Calculated properties

Calculations on HfZr2Pt2NiAl3 [Amm2] with hybrid DFT (HSE06) yield a DOS near EF (about ±0.4 eV) of 0.259 states/eV per atom.
Calculations on Mg4Pd3Au [R-3m] with DFT-PBEsol yield a bulk modulus of 102 GPa.
With DFT-PBEsol, we obtain for YPt3B2 [P6/mmm] a bulk modulus of 229 GPa.
Calculations on Hf2ZrScNb4 [Cm] with PET-OMAD-S (machine-learned potential) yield a heat of formation of 0.09 eV/atom.
With hybrid DFT (HSE06), we obtain for Co3CuAg4 [P3m1] a DOS near EF (about ±0.2 eV) of 0.284 states/eV per atom, a spin polarization near EF of -24.00 % and a highest spin magnetic moment among all atomic sites of 2.244 Bohr magnetons.
Calculations on In4GaB2As7 [Imm2] with DFT (r2SCAN) yield an a-axis length of 3.979 Å, a cell parameter along the b axis of 28.33 Å, a c lattice constant of 5.670 Å, a ρ of 5.585 g/cm³ and a ⟨dNN⟩ of 2.356 Å.
Calculations on MgIn2Se4 [Fd-3m] with r2SCAN+D3(BJ) yield an E − E(R-3m) of 9.78 meV per atom.
Calculations on Ba3GeAlSn2 [Imm2] with DFT-PBEsol yield a heat of formation of -0.62 eV/atom.
With rev-vdW-DF2, we obtain for SnSeS [P-4m2] a bulk modulus of 28 GPa.
Calculations on CuPd3Au2Sn8 [Pm] with hybrid DFT (HSE06) yield a DOS near EF (about ±0.4 eV) of 0.305 states/eV per atom.
Calculations on NbIr2 [C2/m] with BEEF-vdW yield a V/N of 15.7 Å3/atom.
Calculations on Cs3O4F [I4/mmm] with DFT-PBEsol yield a V/N of 23.4 Å3/atom.
With DFT (r2SCAN), we obtain for ordered InP0.2As0.8 [Imm2] a V/N of 27.9 Å3/atom.
With SevenNet-0 (machine-learned potential), we obtain for ZrSiS4 [I41/amd] a single-crystal elastic constant C44 of 31.85 GPa, an isotropic Poisson ratio (VRH) of 0.341, a polycrystalline longitudinal elastic wave velocity vl of 5.845 km/s, a transverse wave speed cT in a polycrystalline solid of 2.870 km/s and a Debye temperature derived from elastic moduli of 343.9 K.
Calculations on La2NiO4 [I4/mmm] (+1.5% [001] uniaxial strain) with DFT (r2SCAN) (remark: not the ground state) yield a net spin moment of 0.28 μ_B/atom.
With DFT (r2SCAN), we obtain for HfZr2Pt4Ge4 [Immm] (at 2 GPa) a V/N of 17.0 Å3/atom.
Calculations on Sc2RePt3Si4 [P-4m2] (in the Y2RePt3Si4 lattice) with PBEsol+SOC yield a calculated bandgap of 0.00 eV.
With DFT-PBEsol, we obtain for Ti12HfIn3 [Imm2] (external pressure of 6 GPa) a calculated bandgap of 0.00 eV.
Calculations on Rh7Zn [Fm-3m] with DFT-PBEsol (remark: without LO-TO splitting) yield a highest optical phonon frequency at Γ of 264 cm^-1.
Calculations on TaTiCo6 [Pmm2] with MACE-MPA-0 (machine-learned potential) yield a lowest Γ-point phonon frequency excluding acoustic modes (imaginary reported as negative) of 79.54 cm^-1.
Calculations on La3Ir7Pd2 [R-3m] with DFT-PBEsol yield a bulk modulus of 202 GPa.
Calculations on niobium(IV) oxide (NbO2) [Fm-3m] with hybrid DFT (HSE06) yield a DOS near EF (about ±0.2 eV) of 0.854 states/eV per atom, a ⟨vF⟩ of 2.400 10⁵ m/s and an E − E(I41/a) of 352.3 meV per atom.
With r2SCAN+D3(BJ), we obtain for S [R-3m] (at 1.5 GPa) a DOS near EF (about ±0.2 eV) of 0.304 states/eV per atom and a ⟨vF⟩ of 8.813 10⁵ m/s.
With DFT-PBEsol, we obtain for NbAu3 [Pmmn] a heat of formation of -0.12 eV/atom.
With DFT (r2SCAN), we obtain for BaOsF6 [R-3m] (external pressure of 2.5 GPa) a V/N of 14.2 Å3/atom.
With hybrid DFT (HSE06), we obtain for Y3ScPt4Ag4 [Cm] a V/N of 19.9 Å3/atom.
With N12, we obtain for CsLaSTe [R3m] a calculated bandgap of 1.76 eV.
With PET-MAD-S 1.6 (machine-learned potential), we obtain for Zn4Hg3Se3Te4 [R3m] a V/N of 28.8 Å3/atom.
Calculations on dhcp cobalt metal [P63/mmc] with DFT (r2SCAN) yield a DOS near EF (about ±0.2 eV) of 0.663 states/eV per atom, a ⟨vF⟩ of 4.183 10⁵ m/s, a spin polarization near EF of -63.22 % and a highest spin magnetic moment among all atomic sites of 1.944 Bohr magnetons. Measurements on Co (phase not stated) find an ordered moment of 1.71 μB (for Co, net of 3d and 4s parts, neutron diffraction).
Calculations on C14H24N2NiO15P4 [C2/c] (external pressure of 1 GPa) with M08-SO yield a highest spin magnetic moment among all atomic sites of 1.732 Bohr magnetons.
Calculations on YLuSc2O6 [P-3m1] with hybrid DFT (HSE06) yield a calculated lowest direct band-gap energy E_dir of 4.860 eV.
Calculations on Sc6AlSn [P4/mmm] with hybrid DFT (HSE06) yield a calculated bandgap of 0.00 eV.